We ran RPBE-D3//r2SCAN+rVV10 on hexafluoroacetylacetone (enol) adsorbed on bare bixbyite Y2O3(111) (not dissociated, surface concentration 0.52E14 cm-2) (remark: not checked against measurements; at best metastable, as a reacted form is lower in r2SCAN+rVV10) and found that its adsorbate binding energy E_b (more negative = stronger binding) is -2.18 eV. We ran RPBE-D3//r2SCAN+rVV10 on (benzene)(1,3-cyclohexadiene)ruthenium adsorbed on amorphous SiO2 with 4.1 OH per nm² (coverage 0.69 per nm², intact) (remark: the same calculation in r2SCAN+rVV10 missed its lab check; one small patch, and a learned potential made the glass; the surface is metastable, as it has a lower form) and found that its adsorbate binding energy E_b (more negative = stronger binding) is -1.05 eV.